Calculated properties

lead selenide, sheet, isotropic in-plane strain of -1.2%
functional: MACE-MPA-0 (machine-learned potential)
energy relative to the unstrained cell: 3.217 meV/atom
mean in-plane stress, positive in tension: -0.917 N/m

monoclinic gallium(III) selenide, -2.25% biaxial strain in (001), no Poisson relaxation
functional: PET-MAD-S 1.6 (machine-learned potential)
energy relative to the unstrained cell: 7.341 meV/atom
mean in-plane stress, positive in tension: -2.242 GPa